Simulation summary

At the r²SCAN level, cobalt metagermanate (space group Cmcm, No. 63) (remark: not the ground state) shows a ΔE_f of -1.45 eV atom⁻¹.
At the GGA-PBEsol level, ordered AgCl0.5I0.25Br0.25 (space group Aem2, No. 39) shows a ΔE_f of -0.38 eV atom⁻¹.
According to r²SCAN, Re3Pt12Co (space group P4/mmm) has a ΔE_f of 0.03 eV atom⁻¹.
According to GGA-PBEsol, AlNi6Co5 (space group Immm, No. 71) has a ΔE_f of -0.11 eV atom⁻¹.
At the GGA-PBEsol level, Pt6PdNiGe4 (space group Pm, No. 6) shows a ΔE_f of -0.38 eV atom⁻¹.
According to SOGGA11, UNa4O5 (space group I4/m, No. 87) has a ΔE_f of -1.95 eV atom⁻¹. As measured, it has a formation enthalpy of -2456.6 kJ/mol (298.15 K, weighted average, selected value, solution calorimetry).
According to GGA-PBEsol, Co6AgCu (space group C2/m) has a ΔE_f of 0.25 eV atom⁻¹.
According to r2SCAN-L, Zr2WReS8 (space group P3m1, No. 156) (remark: doubtful: it includes the strain energy of another functional's geometry) has a ΔE_f of -1.02 eV atom⁻¹.